Computed values

Zr2GaN in C2/m | r2SCAN meta-GGA | volume: 16.1 Å³/atom
rhombohedral InLuSe2 in R3m, no. 160, (0001) plane strained biaxially by +0.5% | HSE06 hybrid DFT | volume: 28.1 Å³/atom
trigonal AlGa2AsSb2 in P3m1, no. 156 | optB88-vdW | volume: 27.9 Å³/atom
monoclinic Cu4SiGeTe6 in Cm, no. 8 | DFT (PBEsol) | volume: 25.8 Å³/atom
tetragonal Au6PdHg in I4/mmm, no. 139 | HSEsol | volume: 16.9 Å³/atom
cubic AlNb3C in Pm-3m, no. 221 | r2SCAN meta-GGA | volume: 15.8 Å³/atom
Sn2S3Se in Imm2 | r2SCAN meta-GGA | volume: 24.6 Å³/atom
monoclinic Sn2Au2LaSr in C2/m, no. 12 | SevenNet-l3i5 (machine-learned potential) | volume: 28.3 Å³/atom